Computed values

crystal & case & theory & a-axis lattice constant [Å] & cell parameter along the b axis [Å] & height difference Δz between the highest and lowest atoms [Å] \\
\hline
Hf4TiSSe9 & sheet & DFT-r2SCAN & 3.731 & 16.20 & 3.238 \\